We ran B2GP-PLYP-D3(BJ)//ωB97X-D3(BJ) on the gas-phase dissociative electron attachment e⁻ + VCl3(OEt) → VCl2(OEt)⁻ + Cl (remark: not checked against measurements) and found that its 0 K thermochemical limit for the reaction is 1.43 eV.
We ran ωB97M-V//ωB97X-D3(BJ) on the gas-phase ion-pair formation e⁻ + Ru(MeCp)2 → Ru(MeCp)⁺ + MeCp⁻ + e⁻ (remark: not checked against measurements) and found that its 0 K thermochemical limit for the reaction is 9.81 eV.
We ran r2SCAN-D4//ωB97X-D3(BJ) on the gas-phase dissociative ionization e⁻ + Ge(OH)(hfac) → Ge(OH)⁺ + hfac + 2 e⁻ (hfac: hexafluoroacetylacetonato) (remark: not checked against measurements) and found that its 0 K thermochemical limit for the reaction is 11.18 eV.
We ran ωB97M-V//ωB97X-D3(BJ) on SH⁺ formation from gas-phase S(O)H (e⁻ + S(O)H → SH⁺ + O + 2e⁻) (remark: not checked against measurements) and found that its 0 K thermochemical limit for the reaction is 14.62 eV.